Cu5La4BaO12 (space group P4/m) was studied in r2SCAN+U, where its mean Bader charge (Ba) equals 1.58 e, its mean Bader charge (La) equals 2.12 e, its mean Bader charge (Cu) equals 1.07 e and its mean Bader charge (O) equals -1.28 e.
BiGeF7 (space group P2_1) was studied in DFT-r2SCAN, where its mean Bader charge (Bi) equals 2.38 e, its mean Bader charge (Ge) equals 2.83 e and its mean Bader charge (F) equals -0.74 e.
SrIr3Si2 (space group P6/mmm) was studied in DFT-r2SCAN, where its mean Bader charge (Sr) equals 1.43 e, its mean Bader charge (Ir) equals -1.17 e and its mean Bader charge (Si) equals 1.04 e.
Within DFT-r2SCAN, Ag2PtIrBa6 (space group R3) is found to have a mean Bader charge (Ba) of 1.07 e, a mean Bader charge (Ir) of -1.97 e, a mean Bader charge (Pt) of -1.71 e and a mean Bader charge (Ag) of -1.36 e.
BeCs2Cl4 (space group Pnma) was studied in r2SCAN+rVV10, where its mean Bader charge (Cs) equals 0.87 e, its mean Bader charge (Be) equals 1.72 e and its mean Bader charge (Cl) equals -0.87 e.
Within DFT-r2SCAN, Rh2Ni6Co (space group C2/m) is found to have a mean Bader charge (Co) of 0.23 e, a mean Bader charge (Ni) of 0.04 e and a mean Bader charge (Rh) of -0.22 e.
YCaAsS (space group R3m) was studied in DFT-r2SCAN, where its mean Bader charge (Ca) equals 1.47 e, its mean Bader charge (Y) equals 1.90 e, its mean Bader charge (As) equals -1.86 e and its mean Bader charge (S) equals -1.51 e.
Zn2La (space group Imma) was studied in DFT-r2SCAN, where its mean Bader charge (La) equals 1.29 e and its mean Bader charge (Zn) equals -0.65 e.
Al4In3AgBa2 (space group P-4m2) was studied in DFT-r2SCAN, where its mean Bader charge (Ba) equals 1.21 e, its mean Bader charge (Ag) equals -0.93 e, its mean Bader charge (In) equals -1.01 e and its mean Bader charge (Al) equals 0.39 e.
Within DFT-r2SCAN, AlSrF6 (space group Fm-3m) is found to have a mean Bader charge (Sr) of 1.77 e, a mean Bader charge (Al) of 2.64 e and a mean Bader charge (F) of -0.74 e.
Sn2InS3 (space group Immm) was studied in DFT-r2SCAN, where its mean Bader charge (In) equals 0.99 e, its mean Bader charge (Sn) equals 1.07 e and its mean Bader charge (S) equals -1.04 e.
C4H2N5O6Rb (space group Pc) was studied in r2SCAN+rVV10, where its mean Bader charge (Rb) equals 0.91 e, its mean Bader charge (C) equals 1.30 e, its mean Bader charge (O) equals -0.77 e, its mean Bader charge (N) equals -0.46 e and its mean Bader charge (H) equals 0.42 e.
Within DFT-r2SCAN, BiPbO2At (space group I4mm) is found to have a mean Bader charge (Pb) of 1.29 e, a mean Bader charge (Bi) of 1.78 e, a mean Bader charge (O) of -1.25 e and a mean Bader charge (At) of -0.58 e.
ZnRu4Zr5 (space group P4/mmm) was studied in DFT-r2SCAN, where its mean Bader charge (Zr) equals 1.49 e, its mean Bader charge (Ru) equals -1.59 e and its mean Bader charge (Zn) equals -1.06 e.
ThCr2Si2-type Ni2PrAs2 (space group I4/mmm) was studied in DFT-r2SCAN, where its mean Bader charge (Pr) equals 1.57 e, its mean Bader charge (Ni) equals -0.08 e and its mean Bader charge (As) equals -0.70 e.
Within r2SCAN+rVV10, SiAsSe3 (space group R-3) is found to have a mean Bader charge (Si) of 1.63 e, a mean Bader charge (As) of 0.61 e and a mean Bader charge (Se) of -0.75 e.